First-principles data

When a free-standing (101) film of 6 cation layers cut from anatase (I41/amd) TiO2 (2×1 cell, bare, doped with 1 N for O and 1 F for O per 39 Å² cell, dopants in the second cation layer) is calculated with r2SCAN+rVV10 (remark: not checked against measurements; the k-mesh can miss a band edge), the E_vac − E_VBM at the surface closest to the dopants is 7.10 eV, the VBM depth below the far-side vacuum level is 7.29 eV, the electron affinity χ on the dopant side is 4.88 eV, the electron affinity Eea of the film face away from the dopants is 5.07 eV and the calculated bandgap energy (counting any surface states) is 2.2 eV.

When a Zn atom (bonded to 4 O; 3.41 Å from the defect) at an O vacancy (charge +2; the missing O was bonded to 2 In, 1 Ga and 1 Zn; nearest metals In at 1.9 Å, Ga at 2.0 Å, In at 2.6 Å, In at 2.9 Å and Zn at 3.2 Å) in amorphous In-Ga-Zn oxide (In:Ga:Zn = 3:1:2) is calculated with DFT-r2SCAN (remark: such values missed their lab check; a learned potential made the glass; includes a lasting rearrangement of the glass), the zinc-67 quadrupolar coupling C_Q is -24.0 MHz and the asymmetry parameter of the nuclear quadrupole interaction is 0.59.